Computed values

Calculations on Föppl-structure lithium peroxide with r2SCAN yield a density ρ of 2.39 g cm⁻³, a decomposition energy (negative if stable) of -38 meV atom⁻¹ and a cohesive energy of 3.72 eV/atom. When Li2O2 (P63/mmc) is measured, the density is 2.36 g/cm³ (given as specific gravity).

Calculations on a (0001)-oriented surface of hexagonal calcium zinc silicide (CaZnSi) [P6₃/mmc] with r2SCAN yield a workfunction of 1.6 eV.

With HSE06, we obtain for monoclinic aluminum tin oxide (Al₂Sn₂O₇) [C2/c] a theoretical minimum direct band gap of 4.03 eV, a theoretical fundamental gap including spin–orbit effects of 4.03 eV, a density ρ of 4.72 g cm⁻³ and a decomposition energy (negative if stable) of 132 meV atom⁻¹.

Calculations on FeCo6 [C2/m] with r2SCAN yield an atomic volume of 11 Å^3/atom.

With HSE06, we obtain for monoclinic MnCaSi₂O₆ [C2/c] a largest atomic magnetic moment of 4.24 μ_B, a net magnetization of 0.00 T and a lowest energy among non-FM spin configurations, referenced to FM of -11 meV per magnetic atom.

With PBEsol, we obtain for tetragonal YSiO [P4/nmm] an atomic volume of 17 Å^3/atom.

Calculations on AgSc8In7F48 [R-3] with r2SCAN yield a G of 23 GPa and an E of 45 GPa.

With HSE06, as a correction to r²SCAN+rVV10, we obtain for the (110) brownmillerite-type dicalcium aluminate surface (remark: about 2.2 eV more on a face of like energy) an E_vac − E_VBM (HSE06) of 4.79 eV and a hybrid-functional (HSE06) electron affinity at the most stable facet of -0.54 eV.

With the study of doping limits (r²SCAN+rVV10, against HSE06's band edges), we obtain for rhombohedral ordered Mg₀.₅Cd₀.₅Te₀.₅Se₀.₅ [R3m] an n-type doping limit (E_CBM − EF) of -0.13 eV and a p-type pinning level E_pin − E_VBM of -0.41 eV.

With r2SCAN, we obtain for interstitial Br in Hf3MoC4 [R-3m] (remark: with one C atom pushed out of its site, with the framework broken) an interstitial bromine binding energy of -3.96 eV.

With r2SCAN, we obtain for hexagonal perovskite Ir₂MgBa₃O₉ (remark: the magnetic order is undecided) a largest atomic magnetic moment of 0.79 μ_B, a net magnetization of 0.23 T and an absolute spin polarisation at the Fermi level of 99 %.

With HSE06+D3, we obtain for tetragonal CaGeN₂ [I-42d] a theoretical minimum direct band gap of 4.26 eV, a theoretical fundamental gap including spin–orbit effects of 4.26 eV, a density ρ of 4.62 g cm⁻³ and a decomposition energy (negative if stable) of -149 meV atom⁻¹.

With r2SCAN, we obtain for In3Sn [C2/m] a net magnetic moment μ of 0.0 μ_B/atom.

Calculations on the (001) surface of Ba8Pt8Te8SO47 [P1] with r2SCAN (remark: may be polar) yield a surface formation energy of 1.2 J/m².

With r²SCAN, against HSE06's band edges, we obtain for an Y_Ti center in PX-phase lead titanate a donor ionization energy of 2.54 eV.

Calculations on the (110) surface of Hf2MoTl [Fm-3m] with r2SCAN (remark: on (110), next to Hf and Mo) yield an adsorption energy ΔE_ads of NH₃ dissociated into neighboring fragments, calculated with r2SCAN of -2.74 eV.

With HSE06, we obtain for rhombohedral scandium rhenium oxide (Sc₆ReO₁₂) [R-3] a theoretical energy band gap of 1.6 eV.

With r2SCAN, we obtain for cubic Au₂ZrGa intermetallic [Fm-3m] a density ρ of 12.71 g cm⁻³, a decomposition energy (negative if stable) of 89 meV atom⁻¹ and a DOS at EF of 0.30 per eV per atom.

Calculations on the (110) surface of Nb5V2 [I4/mmm] with r2SCAN yield a surface formation energy of 2.2 J/m².

With a search for surface states (r²SCAN), we obtain for tetragonal ordered Ga₀.₅Al₀.₅P [P-4m2] (remark: may differ on a face or cut of like energy) a theoretical surface Eg with a semi-local functional of 1.42 eV.

Calculations on monoclinic CoCu₂SiO₅ [C2/m] with r²SCAN+U yield a density ρ of 4.75 g cm⁻³ and a decomposition energy (negative if stable) of 37 meV atom⁻¹.

With r2SCAN, we obtain for CuAsSe [Pbcn] a density ρ of 5.62 g cm⁻³, a decomposition energy (negative if stable) of -30 meV atom⁻¹ and a cohesive energy of 3.27 eV/atom. Measurements on CuAsSe (Pbcn) find a density of 5.5 g/cm³ (single crystal, measured density).

With r²SCAN+rVV10, we obtain for triclinic ordered Mg₀.₇₅Zn₀.₂₅Te [P1] a net magnetic moment μ of 0.0 μ_B/atom.

With r2SCAN, we obtain for BaCu2Se2 [I4/mmm] a B0 of 62 GPa.